Simulation summary

formula & symmetry & system & method & remark & result \\
\hline
CaLaSeS & P4mm & - & PBEsol & - & min. optical phonon freq. at Γ (imag. as negative) 49.50 cm⁻¹ \\
rhombohedral TiRhCoGe & R3m & ε_biax = -1.6% in the (0001) plane & SevenNet-l3i5 (machine-learned potential) & - & mean atomic volume 13 A^3/atom \\
tetragonal ordered PbS0.4Se0.2Te0.4 & I4mm & - & r2SCAN & doubtful & strong-absorption edge at α = 10 × 10⁴ cm⁻¹ 1.454 eV \\
monoclinic Al7P2Bi3Sb2 & Cm & - & OFR2 & - & electron effective mass 0.10 mₑ \\
rhombohedral BiZnPTe & R-3m & ε_biax = +0.5% in the (0001) plane & HSE06+D3 & - & calculated smallest direct gap 0.969 eV \\
rhombohedral Pt3CuGe6 & R-3m & uniaxial ε_[0001] = +3%, ε⊥ = 0 & PBEsol & - & density of states within about 0.2 eV of the Fermi energy 0.358 states/eV per atom; strain-induced change in total energy 9.891 meV per atom; uniaxial normal stress (compression negative) 6.049 GPa \\
rhombohedral AgCu3Al3 & R3m & - & WC & - & calculated band gap Eg 0.0 eV \\
orthorhombic Nb3WCo2Ge3 & Amm2 & - & SevenNet-l3i5 (machine-learned potential) & - & formation energy -0.4 eV per atom \\
Cd3Zn5S6Te2 & P3m1 & -0.8% biaxial strain in the (0001) plane & r2SCAN & - & strain-induced change in total energy 1.080 meV per atom; average in-plane normal stress (+ tensile, − compressive) -0.917 GPa \\
tetragonal ordered Cs1.5Rb0.5Se & P-4m2 & - & PBEsol & without LO-TO splitting & maximum zone-center phonon frequency (no LO-TO splitting) 106 cm⁻¹ \\
trigonal YGeTaO6 & P312 & ε_biax = -1% in the (0001) plane & SevenNet-l3i5 (machine-learned potential) & - & strain-induced change in total energy 2.504 meV per atom; average in-plane normal stress (+ tensile, − compressive) -3.171 GPa \\
Nb5Ni & Cmmm & -2% uniaxial strain along [001] & r2SCAN & - & calculated band gap Eg 0.0 eV \\
cubic HfAgZn2 & Fm-3m & using the LaAgZn2 cell parameters & PBEsol & - & B0 33 GPa \\
rhombohedral Sc3In3SnSe8 & R-3m & at p = 4 GPa & HSE06 & - & calculated band gap Eg 0.0 eV \\
Mg2Pt9Ni & P4/mmm & - & r²SCAN+rVV10 & - & density of states within about 0.4 eV of the Fermi energy 0.916 states/eV per atom \\
TiNbO4 & C2/m & - & PBEsol & - & lattice parameter a 12.09 Å; b-axis length 3.947 Å; cell parameter along the c axis 6.609 Å; theoretical density 4.515 g/cc; mean nearest-neighbour distance 1.916 Å; conventional unit-cell parameter β 107.3 ° \\
orthorhombic Mg2HgSnSe4 & Pmm2 & - & r2SCAN & - & min. optical phonon freq. at Γ (imag. as negative) 30.56 cm⁻¹ \\
orthorhombic NbMoTe4 & Amm2 & -0.8% [100] uniaxial strain & OFR2 & - & density of states within about 0.2 eV of the Fermi energy 0.603 states/eV per atom \\
trigonal Ga3B3As4P2 & P3m1 & - & LDA & doubtful: it includes the strain energy of another functional's geometry & formation energy -0.1 eV per atom \\
trigonal Hf6C2B & P-31m & ordered P-31m structure with 33% unlike-atom pairs & PBEsol & - & mean atomic volume 16 A^3/atom \\
orthorhombic LiHg2InS4 & Pmn2_1 & - & r2SCAN & - & theoretical density 5.541 g/cc; mean nearest-neighbour distance 2.475 Å; lattice parameter a 8.239 Å; b-axis length 7.072 Å; cell parameter along the c axis 6.698 Å; mean distance between the lithium site and the 4 closest atoms 2.443 Å \\
tetragonal La2YO2 & I4/mmm & - & r2SCAN & - & mean atomic volume 29 A^3/atom \\
Rb2TeO2F4 & I4/m & -2.25% uniaxial strain along [100] & G0W0+BSE & - & binding energy of the lowest Q = 0 exciton 3.227 eV; lowest optically allowed excitonic transition energy 4.843 eV; strong-absorption edge at α = 10 × 10⁴ cm⁻¹ 4.767 eV; optical reflectance for 589 nm light 3.699 %; refractive index at 589 nm 1.476 \\
tetragonal Nb4ZrC4 & I4/m & - & revTPSS & - & density of states within about 0.2 eV of the Fermi energy 0.460 states/eV per atom \\